{"formula": "CoMoNb2", "sg": "P4/mmm", "xc": "SevenNet-l3i5 (machine-learned potential)", "polycrystalline shear modulus in the Voigt-Reuss-Hill approximation [GPa]": 23.97, "E_Hill [GPa]": 69.21, "C11 [GPa]": 230.6, "C12 [GPa]": 201.8, "C13 [GPa]": 186.4, "C33 [GPa]": 233.5}
{"formula": "PdTi5", "sg": "Cmmm", "xc": "PET-OMAD-S (machine-learned potential)", "polycrystalline shear modulus in the Voigt-Reuss-Hill approximation [GPa]": 22.29, "E_Hill [GPa]": 62.81, "Poisson's ratio (Hill)": 0.409, "polycrystalline longitudinal elastic wave velocity v_l [km s⁻¹]": 4.910, "shear sound speed (polycrystalline) [km s⁻¹]": 1.928, "elastic-constant Debye temperature T_D [K]": 258.4}
{"formula": "Cu2HgSe4Si", "sg": "I-42m", "xc": "DFT (PBEsol)", "polycrystalline shear modulus in the Voigt-Reuss-Hill approximation [GPa]": 24.72, "E_Hill [GPa]": 66.27, "C11 [GPa]": 91.71, "C12 [GPa]": 59.96, "C13 [GPa]": 59.04, "C33 [GPa]": 84.01}
{"formula": "GaSrY", "sg": "P4/nmm", "xc": "MACE-MPA-0 (machine-learned potential)", "polycrystalline shear modulus in the Voigt-Reuss-Hill approximation [GPa]": 18.32, "E_Hill [GPa]": 46.46, "C11 [GPa]": 59.89, "C12 [GPa]": 17.79, "C13 [GPa]": 23.38, "C33 [GPa]": 52.05}